Computed values

r²SCAN run on orthorhombic Ga4InSb5 in Cmc21, (010) surface finished: surface energy = 0.44 J/m2